First-principles data

rVV10 predicts that Hf2PS2 (R-3m, No. 166) has a lowest optical phonon frequency at Γ (imaginary shown as negative) of 71.65 1/cm.

DFT-PBEsol gives Li2SrI4 (C2/m) (remark: doubtful) an effective mass of electrons of 0.64 mₑ.

DFT-PBEsol gives Ni2Si3 (P6_3/mmc, No. 194) an E_f of -0.5 eV atom⁻¹.

DFT-HSE06 predicts that Pb3Sn2Se2Te3 (R3m, No. 160) has a computed smallest direct gap of 0.615 eV.

DFT-r2SCAN predicts that AlInAsBi (Pmm2) has an E_f of -0.2 eV atom⁻¹.

DFT-PBEsol predicts that Nb4CN (C2/m, No. 12) (remark: without LO-TO splitting) has a highest Γ-point phonon frequency of 652 1/cm.

rVV10 predicts that Sc2InSbTe6 (Cm) has an atomic volume of 32 Å³/atom.

r²SCAN+rVV10 gives PbSc2GeO6 (R3, No. 146) a directionally averaged hole effective mass (harmonic mean) of 2.570 mₑ.

DFT-HSE06 gives zinc-blende BeSe (F-43m, No. 216) a computed smallest direct gap of 5.399 eV. Experiment gives it a smallest direct gap of 5.5 eV (zincblende, direct gap at zone centre).

PBEsol+DMFT predicts that β-MoSi2 (P6222) (-2.4% biaxial strain in the (10-10) plane) has a computed VBM–CBM gap of 0.0 eV.

DFT-r2SCAN gives Zn2Mg2SeTe3 (R3m, No. 160) an effective mass of electrons of 0.15 mₑ.

PET-OMat-S (machine-learned potential) gives half-Heusler TiIrAs an E_f of -0.8 eV atom⁻¹.

PET-MAD-S 1.6 (machine-learned potential) predicts that La2Rh2Ag (P2/m) has an atomic volume of 23 Å³/atom.

DFT-r2SCAN gives MnFeAl2 (P4/mmm) (+2% biaxial strain in the (100) plane, other dimensions held) a lowest optical phonon frequency at Γ (imaginary shown as negative) of 181.9 1/cm.

DFT-r2SCAN predicts that WTiSi2 (P21/m) has an a-axis length of 4.825 Å, a b-axis length of 4.028 Å, a unit cell dimension c of 5.918 Å, a crystal density of 8.315 g/cm³, a mean NN distance of 2.518 Å and a conventional-cell β of 91.45 °.

DFT-PBEsol gives MgCd3Se4 (P-43m) a crystal density of 5.093 g/cm³, a mean NN distance of 2.596 Å, an a-axis length of 6.045 Å and a mean bond length between the Mg site and its 4 nearest neighbours of 2.575 Å.

WC predicts that Y2C (Cmcm) has a density of states within about 0.2 eV of the Fermi energy of 0.929 states/eV per atom.

PBEsol+SOC gives Ca2MoCuN2 (Pmmm, No. 47) a magnetic moment per atom of 0.3 μ_B/atom.

DFT-PBEsol gives MgZnO2 (P-6m2, No. 187) (at 4.5 GPa) an atomic volume of 11 Å³/atom.

DFT-PBEsol predicts that Ga5As4Sb (Imm2, No. 44) has a bulk modulus B0 of 64 GPa.

DFT-PBEsol gives TiV2Rh9 (P-3m1, No. 164) a bulk modulus B0 of 279 GPa.

DFT-HSE06 predicts that NaCaLuH6 (P-6) (at 10 GPa) has a (V − V0)/V0 of -13.94 %.

EV93 gives Bi2SeO6 (Ccce, No. 68) an orientationally averaged electronic relative permittivity εr,∞ of 5.146 and a long-wavelength index of refraction (isotropic average) of 2.268.

PBE0 gives GdAsO4 (I41/amd) (+1.12% shear strain between [110] and [001]) a magnetic moment per atom of 1.2 μ_B/atom.